{"formula": "CdZn2Se2Te", "sg": "P3m1", "xc": "PET-OMAD-S (machine-learned potential)", "shear modulus (VRH average) [GPa]": 20.27, "Young's modulus E in the Hill approximation [GPa]": 53.69, "elastic tensor component C11 [GPa]": 77.20, "elastic tensor component C12 [GPa]": 36.00, "elastic tensor component C13 [GPa]": 33.18, "elastic tensor component C33 [GPa]": 102.6}
{"formula": "BaIn3Bi", "sg": "Fmm2", "xc": "hybrid DFT (HSE06)", "volume [A^3/atom]": 33.2}
{"formula": "NbTi3Sb2P2", "sg": "No. 156", "case": "uniaxial strain ∥ [0001]: +1.5%", "xc": "DFT (r2SCAN)", "remark": "without LO-TO splitting", "highest optical phonon frequency at Γ [1/cm]": 412}
{"formula": "Zr2NiSi", "sg": "No. 11", "xc": "vdW-DF-C09", "remark": "doubtful: it includes the strain energy of another functional's geometry", "heat of formation [eV per atom]": -0.72}
{"formula": "La2NiP2", "sg": "No. 139", "case": "(100)-plane biaxial strain: -1.5%", "xc": "DFT (r2SCAN)", "lowest Γ-point phonon frequency excluding acoustic modes (imaginary reported as negative) [1/cm]": 59.51}
{"formula": "MnRuAl", "sg": "No. 129", "xc": "DFT (r2SCAN)", "heat of formation [eV per atom]": -0.18}
{"formula": "NbTiSi", "sg": "I4/mmm", "xc": "DFT (r2SCAN)", "volume [A^3/atom]": 15.7}
{"formula": "Sr5MgSe6", "sg": "No. 12", "xc": "DFT (PBEsol)", "volume [A^3/atom]": 28.2}
{"formula": "In2Si2O7 (indium disilicate)", "sg": "No. 12", "case": "uniaxial strain ∥ [010]: -2.4%", "xc": "hybrid DFT (HSE06)", "calculated minimum direct band gap [eV]": 4.895}
{"formula": "MgScRh4", "sg": "No. 216", "case": "cell parameters taken from MgLaRh4", "xc": "optB88-vdW", "electronic DOS in a window of about ±0.2 eV centered on the Fermi energy [states/eV per atom]": 0.865}
{"formula": "BaCaOsO6", "sg": "P3", "xc": "r2SCAN+D3(BJ)-ATM", "remark": "doubtful: it includes the strain energy of another functional's geometry", "Ca2OsO6–Ba2OsO6 mixing energy (P-3 endmembers as reference) [meV/atom]": 44.66}
{"formula": "Cs2KNa3H4F2", "sg": "No. 5", "xc": "mTASK", "calculated bandgap energy [eV]": 7.23}
{"formula": "HfWGa4", "sg": "F-43m", "xc": "hybrid DFT (HSE06)", "calculated bandgap energy [eV]": 0.00}
{"formula": "TaWN2", "sg": "No. 36", "xc": "DFT-LDA", "heat of formation [eV per atom]": -1.06}
{"formula": "Zn6S5O", "sg": "No. 6", "xc": "AM05", "calculated bandgap energy [eV]": 1.20}
{"formula": "V2CGe", "sg": "P63/mmc", "xc": "DFT (r2SCAN)", "volume [A^3/atom]": 11.7}
{"formula": "NbPt3", "sg": "No. 221", "case": "(001)-plane biaxial strain: +0.5%", "xc": "DFT (PBEsol)", "electronic DOS in a window of about ±0.2 eV centered on the Fermi energy [states/eV per atom]": 1.347, "average v_F [10⁵ m/s]": 2.389, "ΔE vs. the undeformed cell [meV/atom]": 0.797, "avg. in-plane stress (+ = tension) [GPa]": 1.629}
{"formula": "Pd2Tl3", "sg": "P-3m1", "xc": "WC", "electronic DOS in a window of about ±0.2 eV centered on the Fermi energy [states/eV per atom]": 0.306}
{"formula": "CaYPt2", "sg": "No. 123", "case": "uniaxial strain ∥ [001]: -0.75%", "xc": "hybrid DFT (HSE06)", "lowest Γ-point phonon frequency excluding acoustic modes (imaginary reported as negative) [1/cm]": 70.63}
{"formula": "CdMg3S4", "sg": "No. 25", "xc": "SevenNet-0 (machine-learned potential)", "volume [A^3/atom]": 23.8}
{"formula": "LiYAuTl", "sg": "No. 216", "xc": "DFT (r2SCAN)", "heat of formation [eV per atom]": -0.59}
{"formula": "ZnLa3O", "sg": "No. 221", "xc": "HSE12s", "remark": "doubtful", "electronic DOS in a window of about ±0.2 eV centered on the Fermi energy [states/eV per atom]": 0.583}
{"formula": "CsNaMoCl6", "sg": "P312", "case": "+1.2% biaxial strain in the (0001) plane", "xc": "MACE-MPA-0 (machine-learned potential)", "volume [A^3/atom]": 35.9}
{"formula": "Sc5Ga3N8", "sg": "No. 71", "xc": "hybrid DFT (HSE06)", "density [g/cm³]": 5.312, "average distance from each atom to its closest neighbor [Å]": 2.145, "a [Å]": 4.420, "b-axis lattice constant [Å]": 4.443, "lattice parameter c [Å]": 17.38, "⟨d_NN⟩ (Ga site, 6-fold coordination) [Å]": 2.188}